crystal, functional, remark, static relative permittivity
melt-quenched amorphous Zn0.7W0.2In0.1O1.45, r²SCAN, a learned potential made the glass, 13.8
melt-quenched amorphous Mg0.38Si0.31B0.19Al0.12O1.47, r²SCAN, a learned potential made the glass, 6.71
melt-quenched amorphous silicon yttrium aluminum oxynitride (Si0.35Y0.34Al0.31O1.218N0.305), r²SCAN, a learned potential made the glass, 10.9
amorphous Ge37S63, r²SCAN, a learned potential made the glass, 8.03
amorphous As40P15S45, r²SCAN, a learned potential made the glass, 10.5
melt-quenched amorphous In0.5Si0.3W0.2O1.95, r²SCAN, a learned potential made the glass, 11.3
melt-quenched amorphous Y0.4Si0.39B0.13Al0.08O1.7, r²SCAN, a learned potential made the glass, 9.39
melt-quenched amorphous aluminum silicon oxynitride (Al0.7Si0.3O0.741N0.606), r²SCAN, a learned potential made the glass, 8.79
amorphous Si65Ba35 oxide, r²SCAN, a learned potential made the glass, 8.43
melt-quenched amorphous Hf0.8La0.2Ox, r²SCAN, a learned potential made the glass, 21.2
"glassy SiCaOxNy (Si:Ca = 70:30, O:N = 51:49)", r²SCAN, a learned potential made the glass, 9.42
amorphous Si80B20 oxynitride with 40% N, r²SCAN, a learned potential made the glass, 5.33
"melt-quenched amorphous SiBNH (atomic ratio Si:B:N:H = 5:35:14:46, ρ = 1.932 g/cm³)", r²SCAN, a learned potential made the glass, 6.85
melt-quenched amorphous Ti0.5La0.41Hf0.09O1.79, r²SCAN, a learned potential made the glass, 24.2
melt-quenched amorphous Li0.35Si0.3B0.27Al0.08O1.3, r²SCAN, a learned potential made the glass, 6.12
"melt-quenched amorphous SiBNH (atomic ratio Si:B:N:H = 17:37:31:15, ρ = 2.636 g/cm³)", r²SCAN, a learned potential made the glass, 12.9